Computed values

When PbIrBa (P4/nmm, No. 129) (at p = 6 GPa) is calculated with PBEsol+SOC, the density of states N(E) averaged over approximately EF ± 0.2 eV is 0.731 states/eV per atom.
When GaZnRuIr (F-43m, No. 216) ((110) in-plane biaxial strain of -2%) is calculated with r²SCAN, the density of states N(E) averaged over approximately EF ± 0.2 eV is 0.849 states/eV per atom, the Fermi-surface average of vF is 4.705 10⁵ m/s, the elastic strain energy is 14.95 meV atom⁻¹ and the mean in-plane normal stress in the tension-positive convention is -9.107 GPa.
We ran AM05 on CuRhLa2Ge4 (Amm2, No. 38) and found that its density of states N(E) averaged over approximately EF ± 0.2 eV is 0.391 states/eV per atom.
When Zr3Hf3GeSi2 (P-62m, No. 189) ((11-20) in-plane biaxial strain of +1.5%) is calculated with GGA-PBEsol, the density of states N(E) averaged over approximately EF ± 0.2 eV is 0.632 states/eV per atom, the elastic strain energy is 6.547 meV atom⁻¹ and the mean in-plane normal stress in the tension-positive convention is 3.421 GPa.
When Bi2La2Cs2S (I4/mmm, No. 139) (fixed Cs2Lu2Bi2S cell) is calculated with SOGGA, the density of states N(E) averaged over approximately EF ± 0.2 eV is 0.443 states/eV per atom.
When 2H-niobium diselenide (P6_3/mmc, No. 194) (+2% axial strain along [11-20] at fixed cross-section) is calculated with HSE06+D3(BJ), the density of states N(E) averaged over approximately EF ± 0.2 eV is 0.748 states/eV per atom, the elastic strain energy is 3.747 meV atom⁻¹ and the uniaxial stress (tension positive) is 3.111 GPa.
We ran HSE on Fe3Ge2 (R-3m, No. 166) (120° spin configuration) and found that its density of states N(E) averaged over approximately EF ± 0.2 eV is 0.402 states/eV per atom and its maximum local spin moment is 2.559 μ_B.
We ran HSEsol+SOC on Ba2Pt3CuSn4 (P-4m2) and found that its density of states N(E) averaged over approximately EF ± 0.2 eV is 0.410 states/eV per atom.
When tantalum carbide (P6_3/mmc, No. 194) (input structure: wurtzite (B4)) is calculated with LDA, the density of states N(E) averaged over approximately EF ± 0.2 eV is 0.408 states/eV per atom, the Fermi-surface average of vF is 6.447 10⁵ m/s and the ΔE relative to the B1 phase is 232.0 meV atom⁻¹.
When Ta2HfC (Cmmm, No. 65) (+1% strain applied along the [100] axis) is calculated with GGA-PBEsol, the density of states N(E) averaged over approximately EF ± 0.2 eV is 0.486 states/eV per atom, the Fermi-surface average of vF is 4.210 10⁵ m/s, the elastic strain energy is 1.506 meV atom⁻¹ and the uniaxial stress (tension positive) is 3.235 GPa.
We ran HSE12s on chromium diboride (R-3m, No. 166) and found that its density of states N(E) averaged over approximately EF ± 0.2 eV is 0.199 states/eV per atom.
We ran optB86b-vdW on A15 SnV3 and found that its density of states N(E) averaged over approximately EF ± 0.2 eV is 1.644 states/eV per atom.
We ran HSE on Lu2C (P-3m1, No. 164) and found that its density of states N(E) averaged over approximately EF ± 0.2 eV is 0.450 states/eV per atom and its Fermi-surface average of vF is 3.051 10⁵ m/s.
When Ba2ScO4 (I4/mmm) is calculated with LDA, the density of states N(E) averaged over approximately EF ± 0.2 eV is 1.167 states/eV per atom.
When SnSeTe (C2/m, No. 12) (fixed PtSeTe cell) is calculated with rVV10, the density of states N(E) averaged over approximately EF ± 0.2 eV is 0.379 states/eV per atom, the shear modulus (VRH average) is 17.93 GPa, the VRH Young's modulus is 50.84 GPa and the Poisson's ratio (Hill) is 0.418.
We ran v2-sregTM on Cr3Rh4 (I4/mmm) and found that its density of states N(E) averaged over approximately EF ± 0.2 eV is 0.970 states/eV per atom.